Simulation summary

crystal & symmetry & case & functional & remark & result & measured \\
\hline
rock-salt AlN & - & - & r²SCAN & - & isotropic shear modulus μ (Hill approximation) 243.5 GPa; polycrystalline Young's modulus (Hill) 565.6 GPa; energy relative to wurtzite 165.6 meV atom⁻¹; isotropic Poisson ratio (VRH) 0.162; longitudinal wave speed c$_{L}$ in a polycrystal 12.06 km s⁻¹ & AlN (P63mc): shear modulus = 130 GPa, Poisson's ratio = 0.26, longitudinal speed of sound = 11 km/s; AlN (hexagonal, P63mc): Young's modulus = 310 GPa \\
Ga$_{3}$PAs$_{2}$ & P3m1 & - & PET-OMat-S (machine-learned potential) & - & isotropic shear modulus μ (Hill approximation) 40.92 GPa; polycrystalline Young's modulus (Hill) 101.1 GPa; c$_{11}$ 125.0 GPa; c$_{12}$ 36.77 GPa; c$_{13}$ 28.97 GPa; c$_{33}$ 134.9 GPa & - \\
MnFe$_{2}$Pd$_{4}$Pt$_{5}$ & Pmm2 & - & SevenNet-l3i5 (machine-learned potential) & - & isotropic shear modulus μ (Hill approximation) 80.29 GPa; polycrystalline Young's modulus (Hill) 213.9 GPa; isotropic Poisson ratio (VRH) 0.332; longitudinal wave speed c$_{L}$ in a polycrystal 4.679 km s⁻¹; polycrystalline shear wave velocity 2.347 km s⁻¹; Debye temperature (elastic) 318.6 K & - \\
CaZnTi2O6 & P4/mmm & - & rigid-ion Morse (force field) & - & isotropic shear modulus μ (Hill approximation) 100.3 GPa; polycrystalline Young's modulus (Hill) 251.9 GPa; c$_{11}$ 283.7 GPa; c$_{12}$ 116.4 GPa; c$_{13}$ 114.4 GPa; c$_{33}$ 285.2 GPa & - \\
Sn$_{4}$Ge$_{2}$Se$_{3}$Te$_{3}$ & P2/m & - & DFT-LDA & - & isotropic shear modulus μ (Hill approximation) 37.64 GPa; polycrystalline Young's modulus (Hill) 92.28 GPa; isotropic Poisson ratio (VRH) 0.226; longitudinal wave speed c$_{L}$ in a polycrystal 4.053 km s⁻¹; polycrystalline shear wave velocity 2.412 km s⁻¹; Debye temperature (elastic) 266.6 K & - \\
TiNiSi & F-43m & - & PBE+SOC & - & isotropic shear modulus μ (Hill approximation) 93.34 GPa; polycrystalline Young's modulus (Hill) 233.8 GPa; c$_{11}$ 264.9 GPa; c$_{12}$ 103.7 GPa; c$_{44}$ 103.0 GPa & - \\
gray Se & - & - & PET-OMat-S+D3(BJ) (machine-learned potential) & - & isotropic shear modulus μ (Hill approximation) 14.79 GPa; polycrystalline Young's modulus (Hill) 37.08 GPa; c$_{11}$ 34.61 GPa; c$_{12}$ 10.23 GPa; c$_{13}$ 22.34 GPa; c$_{33}$ 70.62 GPa & shear modulus = 9 GPa, Young's modulus = 23.4 GPa (hexagonal, isotropic average of single-crystal elastic constants, ultrasonics), C11 = 18.7 GPa (hexagonal, single crystal, 300 K), C12 = 7.3 GPa (trigonal, single crystal, 298 K), C13 = 26.2 GPa (hexagonal, single crystal, 300 K), C33 = 74.1 GPa (hexagonal, single crystal, 300 K) \\
BiInGa$_{2}$O$_{6}$ & R$\bar{3}$ & R$\bar{3}$ site ordering, fraction of unlike pairs = 100% & SevenNet-l3i5 (machine-learned potential) & - & isotropic shear modulus μ (Hill approximation) 52.45 GPa; polycrystalline Young's modulus (Hill) 140.7 GPa; highest Γ-point phonon frequency of the simulation cell 578.6 cm-1; total-energy difference E − E(ordered R3) 7.258 meV atom⁻¹; isotropic Poisson ratio (VRH) 0.341; longitudinal wave speed c$_{L}$ in a polycrystal 5.383 km s⁻¹ & - \\
Ge$_{5}$Si & P$\bar{3}$m1 & - & PW91 & - & isotropic shear modulus μ (Hill approximation) 45.42 GPa; polycrystalline Young's modulus (Hill) 109.4 GPa; c$_{11}$ 127.8 GPa; c$_{12}$ 32.48 GPa; c$_{13}$ 24.91 GPa; c$_{33}$ 133.3 GPa & - \\
cubic SrSnO$_{3}$ & Pm$\bar{3}$m & - & rev-vdW-DF2 & - & isotropic shear modulus μ (Hill approximation) 90.07 GPa; polycrystalline Young's modulus (Hill) 220.7 GPa; c$_{11}$ 265.3 GPa; c$_{12}$ 68.13 GPa; c$_{44}$ 84.81 GPa & - \\
Mn2Co3Ni3 & Pmm2 & - & PET-OMat-S (machine-learned potential) & - & isotropic shear modulus μ (Hill approximation) 81.52 GPa; polycrystalline Young's modulus (Hill) 200.9 GPa; isotropic Poisson ratio (VRH) 0.232; longitudinal wave speed c$_{L}$ in a polycrystal 5.205 km s⁻¹; polycrystalline shear wave velocity 3.074 km s⁻¹; Debye temperature (elastic) 454.1 K & - \\
hexagonal-diamond Ge & P63/mmc & started as lonsdaleite & GGA-PBE & doubtful & isotropic shear modulus μ (Hill approximation) 42.93 GPa; polycrystalline Young's modulus (Hill) 103.8 GPa; c$_{11}$ 121.9 GPa; c$_{12}$ 28.16 GPa; c$_{13}$ 24.32 GPa; c$_{33}$ 138.5 GPa & Ge (Fd-3m): shear modulus = 53.82 GPa (298 K, quasi-isotropic), Young's modulus = 131.6 GPa (isotropic aggregate from single-crystal elastic data) \\